Simulation summary

HF on 1 ML CH3-capped Si(111) (one CH3 atop each top Si), coverage 0.87 per nm², intact by ωB97M-V//r2SCAN+rVV10 (remark: not checked against measurements) -> adsorption energy (negative if bound) -0.12 eV
5-atom Al cluster on the unpassivated (001) surface of β-Mo2N-type tetragonal W2N, lowest form found, unreacted with the surface by r2SCAN+rVV10 (remark: this method missed its lab check; the program warned about an electronic state; the slab's magnetism may be an artefact; the surface is metastable, as it has a lower form) -> binding energy per atom against isolated adatoms (positive if bound) 0.08 eV, energy to detach one atom as an isolated adatom 0.11 eV, energy per atom relative to the bulk metal -0.85 eV, binding energy per atom against free atoms (positive if bound) 4.59 eV, energy to split into adsorbed clusters of 3 and 2 atoms 0.33 eV
gaseous Sn(SiH3)4, name: tetrakis(silyl)tin by binary-encounter-Bethe (BEB) theory on Hartree-Fock orbitals with an ωB97M-V threshold (remark: not checked against measurements) -> total electron-impact ionization cross section at 70 eV 22.0 Å², total electron-impact ionization cross section at 100 eV 20.2 Å², total electron-impact ionization cross section at 200 eV 14.6 Å², total electron-impact ionization cross section at 500 eV 7.97 Å², total electron-impact ionization cross section at 1000 eV 4.69 Å²
Si0.5Ge0.5(100)-(2×1), with one F on each dimer atom, etch step (*Si)2SiF2 → the surface without it + SiF2(g) (SiF2 leaving; once the site has reacted with 1 F2), at the Si that starts bonded to F at 1.59, F at 1.59, Si at 2.34 and Si at 2.34 Å, whose 2.34 Å bond breaks, 1.22 nm² cell by r2SCAN+rVV10 (remark: this method missed its lab check on desorption; one random arrangement of the alloy) -> reaction energy (to the separated products) 3.37 eV